DFT-r2SCAN run on CuAl (space group #191) finished: number of 3d electrons per copper atom in filled states = 9.7, centre of gravity of the occupied Cu 3d states with respect to the Fermi energy = -4.15 eV, number of 3p electrons per aluminum atom in filled states = 2.4, centre of gravity of the occupied Al 3p states with respect to the Fermi energy = -3.66 eV
DFT-r2SCAN run on VCrIrAl (space group #216) finished: number of 3p electrons per aluminum atom in filled states = 2.5, centre of gravity of the occupied Al 3p states with respect to the Fermi energy = -4.09 eV
r2SCAN+rVV10 run on Rb2PaCl6 (space group P-3m1) finished: number of 4p electrons per rubidium atom in filled states = 6.0, DOS-weighted average of E − E_VBM over occupied Rb 4p states = -11.59 eV, number of 6d electrons per protactinium atom in filled states = 2.2, number of 5f electrons per protactinium atom in filled states = 1.8, DOS-weighted average of E − E_VBM over occupied Pa 5f states = -1.67 eV, number of 3p electrons per chlorine atom in filled states = 5.4
DFT-r2SCAN run on Ca3CuAl3 (space group #12) finished: number of 3d electrons per copper atom in filled states = 9.8, centre of gravity of the occupied Cu 3d states with respect to the Fermi energy = -3.35 eV, number of 3p electrons per aluminum atom in filled states = 2.9, centre of gravity of the occupied Al 3p states with respect to the Fermi energy = -1.86 eV
r2SCAN+U+rVV10 run on TlMnInBr6 (space group #163) finished: number of 6s electrons per thallium atom in filled states = 2.0, DOS-weighted average of E − E_VBM over occupied Tl 6s states = -3.47 eV, number of 6p electrons per thallium atom in filled states = 0.8, number of 3d electrons per manganese atom in filled states = 5.2, DOS-weighted average of E − E_VBM over occupied Mn 3d states = -3.32 eV, number of 5s electrons per indium atom in filled states = 0.9
DFT-r2SCAN run on Ni3PdGe4 (space group #6) finished: number of 4p electrons per germanium atom in filled states = 2.8, centre of gravity of the occupied Ge 4p states with respect to the Fermi energy = -4.09 eV
DFT-r2SCAN run on AcH(CN2) (space group #63) finished: number of 6d electrons per actinium atom in filled states = 1.3, DOS-weighted average of E − E_VBM over occupied Ac 6d states = -2.73 eV, number of 5f electrons per actinium atom in filled states = 0.4, DOS-weighted average of E − E_VBM over occupied Ac 5f states = -2.49 eV, number of 2p electrons per carbon atom in filled states = 1.9, DOS-weighted average of E − E_VBM over occupied C 2p states = -4.97 eV
DFT-r2SCAN run on Sc2Co3Si4 (space group #64) finished: number of 3d electrons per scandium atom in filled states = 2.0, centre of gravity of the occupied Sc 3d states with respect to the Fermi energy = -2.40 eV, number of 3d electrons per cobalt atom in filled states = 8.0, centre of gravity of the occupied Co 3d states with respect to the Fermi energy = -1.95 eV, number of 3p electrons per silicon atom in filled states = 3.0, centre of gravity of the occupied Si 3p states with respect to the Fermi energy = -3.98 eV
DFT-r2SCAN run on K3CuF6 (space group #2) finished: number of 3p electrons per potassium atom in filled states = 6.0, DOS-weighted average of E − E_VBM over occupied K 3p states = -10.06 eV, number of 3d electrons per copper atom in filled states = 8.7, DOS-weighted average of E − E_VBM over occupied Cu 3d states = -2.96 eV, number of 2p electrons per fluorine atom in filled states = 5.7, DOS-weighted average of E − E_VBM over occupied F 2p states = -1.59 eV
r2SCAN+rVV10 run on TlInS (space group #11) finished: number of 6s electrons per thallium atom in filled states = 1.7, centre of gravity of the occupied Tl 6s states with respect to the Fermi energy = -5.92 eV, number of 6p electrons per thallium atom in filled states = 1.2, number of 5s electrons per indium atom in filled states = 1.3, centre of gravity of the occupied In 5s states with respect to the Fermi energy = -4.95 eV, number of 5p electrons per indium atom in filled states = 1.5
DFT-r2SCAN run on YIrGe (space group #129) finished: number of 4p electrons per germanium atom in filled states = 3.0, centre of gravity of the occupied Ge 4p states with respect to the Fermi energy = -3.57 eV
DFT-r2SCAN run on YbThSi2O7 (space group #5) finished: number of 5d electrons per ytterbium atom in filled states = 0.8, DOS-weighted average of E − E_VBM over occupied Yb 5d states = -7.30 eV, number of 4f electrons per ytterbium atom in filled states = 13.8, DOS-weighted average of E − E_VBM over occupied Yb 4f states = -0.06 eV, number of 6d electrons per thorium atom in filled states = 1.3, DOS-weighted average of E − E_VBM over occupied Th 6d states = -7.82 eV
r2SCAN+U run on Sr3NiTc2O9 (space group #164) finished: number of 3d electrons per nickel atom in filled states = 8.1, centre of gravity of the occupied Ni 3d states with respect to the Fermi energy = -4.08 eV, number of 4d electrons per technetium atom in filled states = 4.6, centre of gravity of the occupied Tc 4d states with respect to the Fermi energy = -4.93 eV, number of 2p electrons per oxygen atom in filled states = 5.1, centre of gravity of the occupied O 2p states with respect to the Fermi energy = -4.17 eV
DFT-r2SCAN run on NiCo8S8 pentlandite finished: number of 3d electrons per nickel atom in filled states = 8.7, centre of gravity of the occupied Ni 3d states with respect to the Fermi energy = -2.39 eV, number of 3d electrons per cobalt atom in filled states = 7.9, centre of gravity of the occupied Co 3d states with respect to the Fermi energy = -2.27 eV, number of 3p electrons per sulfur atom in filled states = 4.5, centre of gravity of the occupied S 3p states with respect to the Fermi energy = -5.70 eV
DFT-r2SCAN run on La4Mg7Ge6 (space group C2/m) finished: number of 4p electrons per germanium atom in filled states = 3.8, centre of gravity of the occupied Ge 4p states with respect to the Fermi energy = -2.26 eV
r2SCAN+rVV10 run on C7H4CoO2S (space group #15) finished: number of 2p electrons per oxygen atom in filled states = 4.7, DOS-weighted average of E − E_VBM over occupied O 2p states = -5.23 eV, number of 3p electrons per sulfur atom in filled states = 4.4, DOS-weighted average of E − E_VBM over occupied S 3p states = -3.37 eV
r2SCAN+rVV10 run on Ba2SeS (space group #59) finished: number of 5p electrons per barium atom in filled states = 6.0, DOS-weighted average of E − E_VBM over occupied Ba 5p states = -11.78 eV, number of 4p electrons per selenium atom in filled states = 5.5, DOS-weighted average of E − E_VBM over occupied Se 4p states = -0.74 eV, number of 3p electrons per sulfur atom in filled states = 5.5, DOS-weighted average of E − E_VBM over occupied S 3p states = -0.94 eV
DFT-r2SCAN run on Y2Ru2Zn (space group #15) finished: number of 4d electrons per yttrium atom in filled states = 2.0, centre of gravity of the occupied Y 4d states with respect to the Fermi energy = -2.07 eV, number of 4d electrons per ruthenium atom in filled states = 7.6, centre of gravity of the occupied Ru 4d states with respect to the Fermi energy = -2.02 eV, number of 3d electrons per zinc atom in filled states = 9.9, centre of gravity of the occupied Zn 3d states with respect to the Fermi energy = -7.04 eV
DFT-r2SCAN run on ScPt9Sb2 (space group #123) finished: number of 3d electrons per scandium atom in filled states = 1.8, centre of gravity of the occupied Sc 3d states with respect to the Fermi energy = -3.62 eV, number of 5d electrons per platinum atom in filled states = 9.0, centre of gravity of the occupied Pt 5d states with respect to the Fermi energy = -3.73 eV, number of 5s electrons per antimony atom in filled states = 1.7, centre of gravity of the occupied Sb 5s states with respect to the Fermi energy = -10.73 eV
DFT-r2SCAN run on V2CoRhGe2 (space group Pm) finished: number of 4s electrons per germanium atom in filled states = 1.4, DOS-weighted average of E − E_VBM over occupied Ge 4s states = -8.96 eV, number of 4p electrons per germanium atom in filled states = 3.1, DOS-weighted average of E − E_VBM over occupied Ge 4p states = -3.06 eV
r2SCAN+U run on Tm3U2O10 (space group C2/m) finished: number of 5d electrons per thulium atom in filled states = 1.1, DOS-weighted average of E − E_VBM over occupied Tm 5d states = -4.26 eV, number of 6d electrons per uranium atom in filled states = 1.5, DOS-weighted average of E − E_VBM over occupied U 6d states = -5.03 eV, number of 5f electrons per uranium atom in filled states = 2.4, DOS-weighted average of E − E_VBM over occupied U 5f states = -2.73 eV
DFT-r2SCAN run on LaFeSi2 (space group Pnma) finished: number of 5d electrons per lanthanum atom in filled states = 2.4, centre of gravity of the occupied La 5d states with respect to the Fermi energy = -2.63 eV, number of 4f electrons per lanthanum atom in filled states = 0.2, centre of gravity of the occupied La 4f states with respect to the Fermi energy = -1.79 eV, number of 3d electrons per iron atom in filled states = 6.8, centre of gravity of the occupied Fe 3d states with respect to the Fermi energy = -2.37 eV
DFT-r2SCAN run on CePdGa5 (space group #123) finished: number of 4s electrons per gallium atom in filled states = 1.1, centre of gravity of the occupied Ga 4s states with respect to the Fermi energy = -6.19 eV, number of 4p electrons per gallium atom in filled states = 1.8, centre of gravity of the occupied Ga 4p states with respect to the Fermi energy = -3.26 eV
DFT-r2SCAN run on LaNb2Fe9 (space group #166) finished: number of 5d electrons per lanthanum atom in filled states = 2.8, centre of gravity of the occupied La 5d states with respect to the Fermi energy = -2.64 eV, number of 4f electrons per lanthanum atom in filled states = 0.3, centre of gravity of the occupied La 4f states with respect to the Fermi energy = -1.66 eV, number of 4d electrons per niobium atom in filled states = 4.3, centre of gravity of the occupied Nb 4d states with respect to the Fermi energy = -2.53 eV